{"compound": "zircon-type hafnium(IV) silicate", "system": "Y(Hf)-Al(Si), charge -1, spin 1/2, about Cs symmetry, nucleus: O with 1 Al at 1.79 Å, 1 Hf at 2.26 Å and 1 Y at 2.28 Å, with the most spin", "method": "PBEsol on HSE06 geometries", "isotropic hyperfine parameter a for ¹⁷O [MHz]": -18.1, "anisotropic part b of the ¹⁷O hyperfine interaction (A∥ = a_iso + 2b) [MHz]": -79.9, "¹⁷O quadrupolar coupling constant CQ [MHz]": -8.71, "Voronoi spin population of the atom [electrons]": 0.550}
{"compound": "HfZrO4", "space_group": "Pc", "system": "N on O's site next to N on O's site, polar orthorhombic phase, Hf and Zr in alternate (001) planes, charge +3, spin 1/2, on the O site with 2 Hf and 1 Zr at a mean 2.11 Å and the O site with 2 Hf and 2 Zr at a mean 2.19 Å, about C1 symmetry, nucleus: O with 2 Zr at 1.97 to 2.15 Å and 1 Hf at 2.09 Å, 3.07 Å from the atom with the most spin", "method": "PBEsol on HSE06 geometries", "isotropic hyperfine parameter a for ¹⁷O [MHz]": -0.83, "anisotropic part b of the ¹⁷O hyperfine interaction (A∥ = a_iso + 2b) [MHz]": -4.75, "Voronoi spin population of the atom [electrons]": 0.033}
{"compound": "alpha-aluminum(III) oxide", "system": "Cu(i)-La(Al), charge 0, spin 1/2, about C1 symmetry, nucleus: O with 3 Al at 1.78 to 1.92 Å and 1 Cu at 1.95 Å, 1.95 Å from the atom with the most spin", "method": "HSE06", "remark": "this charge is never the stable one", "isotropic hyperfine parameter a for ¹⁷O [MHz]": -174, "anisotropic part b of the ¹⁷O hyperfine interaction (A∥ = a_iso + 2b) [MHz]": -22.1, "¹⁷O quadrupolar coupling constant CQ [MHz]": 2.37, "electric field gradient asymmetry parameter": 0.88, "Voronoi spin population of the atom [electrons]": 0.143, "integrated s spin density inside the atomic PAW sphere [electrons]": 0.019}
{"compound": "α-quartz silicon(IV) oxide", "system": "Li(i)-Sn(Si), charge 0, spin 1/2, about C1 symmetry, nucleus: O with 1 Si at 1.60 Å, 1 Li at 1.83 Å and 1 Sn at 2.11 Å, 2.11 Å from the atom with the most spin", "method": "r2SCAN on HSE06 geometries", "remark": "in a test radical the isotropic part was over 25% off the all-electron value", "isotropic hyperfine parameter a for ¹⁷O [MHz]": -133, "anisotropic part b of the ¹⁷O hyperfine interaction (A∥ = a_iso + 2b) [MHz]": -26.5}
{"compound": "cubic yttrium sesquioxide", "space_group": "Ia-3", "system": "N(O)-Al(Y), charge +2, spin 1/2, on the Y site with 6 O at a mean 2.28 Å, about C1 symmetry, nucleus: O with 3 Y at 2.18 to 2.20 Å, 2.99 Å from the atom with the most spin", "method": "HSE06", "isotropic hyperfine parameter a for ¹⁷O [MHz]": -6.55, "anisotropic part b of the ¹⁷O hyperfine interaction (A∥ = a_iso + 2b) [MHz]": -3.51, "¹⁷O quadrupolar coupling constant CQ [MHz]": 0.94, "electric field gradient asymmetry parameter": 0.34, "Voronoi spin population of the atom [electrons]": 0.020, "integrated s spin density inside the atomic PAW sphere [electrons]": 0.001}
{"compound": "monoclinic ZrO2", "space_group": "P21/c", "system": "Cl on O's site next to Ge on Zr's site, charge 0, spin 1/2, on the O site with 3 Zr at a mean 2.09 Å, about C1 symmetry, nucleus: O with 1 Ge at 1.86 Å and 3 Zr at 2.15 to 2.29 Å, 1.86 Å from the atom with the most spin", "method": "PBEsol on HSE06 geometries", "remark": "this charge is never the stable one", "isotropic hyperfine parameter a for ¹⁷O [MHz]": -43.7, "anisotropic part b of the ¹⁷O hyperfine interaction (A∥ = a_iso + 2b) [MHz]": -8.22, "¹⁷O quadrupolar coupling constant CQ [MHz]": -3.42, "Voronoi spin population of the atom [electrons]": 0.057}
{"compound": "beta-gallium sesquioxide", "system": "V(O)-C(O), charge -1, spin 1/2, on the O site with 3 Ga at a mean 1.91 Å and the O site with 4 Ga at a mean 2.01 Å, about Cs symmetry, nucleus: O with 3 Ga at 1.84 to 1.94 Å, 3.27 Å from the atom with the most spin, mean of 2 alike", "method": "r2SCAN on HSE06 geometries", "remark": "this charge is never the stable one; in a test radical the isotropic part was over 25% off the all-electron value", "isotropic hyperfine parameter a for ¹⁷O [MHz]": -13.1, "anisotropic part b of the ¹⁷O hyperfine interaction (A∥ = a_iso + 2b) [MHz]": -2.40}
{"compound": "monoclinic hafnium(IV) oxide", "space_group": "P21/c", "system": "Zr(Hf)-In(Hf), charge 0, spin 1/2, about C1 symmetry, nucleus: O with 3 Hf at 2.16 to 2.25 Å and 1 In at 2.21 Å, 2.62 Å from the atom with the most spin", "method": "HSE06", "isotropic hyperfine parameter a for ¹⁷O [MHz]": -1.41, "anisotropic part b of the ¹⁷O hyperfine interaction (A∥ = a_iso + 2b) [MHz]": -3.96, "¹⁷O quadrupolar coupling constant CQ [MHz]": -1.23, "electric field gradient asymmetry parameter": 0.04, "Voronoi spin population of the atom [electrons]": 0.021, "Np↑ − Np↓ in the atom's PAW sphere [electrons]": 0.019}
{"compound": "antiferrodistortive strontium titanium trioxide", "system": "Ru(Ti), charge 0, spin 1, about C1 symmetry, nucleus: O with 1 Ti at 1.94 Å, 1 Ru at 1.99 Å and 4 Sr at 2.72 to 2.78 Å, 1.99 Å from the atom with the most spin", "method": "HSE06", "remark": "some of the distortion may be the host's own", "isotropic hyperfine parameter a for ¹⁷O [MHz]": -0.54, "anisotropic part b of the ¹⁷O hyperfine interaction (A∥ = a_iso + 2b) [MHz]": -4.13, "¹⁷O quadrupolar coupling constant CQ [MHz]": -4.28, "electric field gradient asymmetry parameter": 0.28, "Voronoi spin population of the atom [electrons]": 0.043, "Np↑ − Np↓ in the atom's PAW sphere [electrons]": 0.027}